First-principles data

When gaseous ZrMeF (name: fluoro(methyl)zirconium) is calculated with binary-encounter-Bethe (BEB) theory on Hartree-Fock orbitals with an ωB97M-V threshold (remark: not checked against measurements; Hartree-Fock's electronic state may differ from DFT's; a ground state's spin is unsure), the total electron-impact ionization cross section at 8 eV is 0.325 Å², the total electron-impact ionization cross section at 10 eV is 0.926 Å², the total electron-impact ionization cross section at 12 eV is 1.65 Å², the total electron-impact ionization cross section at 15 eV is 2.66 Å², the total electron-impact ionization cross section at 20 eV is 4.54 Å² and the total electron-impact ionization cross section at 30 eV is 6.95 Å². When gaseous HfMeF2 (name: difluoro(methyl)hafnium) is calculated with binary-encounter-Bethe (BEB) theory on Hartree-Fock orbitals with an ωB97M-V threshold (remark: not checked against measurements; Hartree-Fock's electronic state may differ from DFT's), the total electron-impact ionization cross section at 8 eV is 0.0455 Å², the total electron-impact ionization cross section at 10 eV is 0.348 Å², the total electron-impact ionization cross section at 12 eV is 0.686 Å², the total electron-impact ionization cross section at 15 eV is 1.31 Å², the total electron-impact ionization cross section at 20 eV is 2.94 Å² and the total electron-impact ionization cross section at 30 eV is 5.60 Å².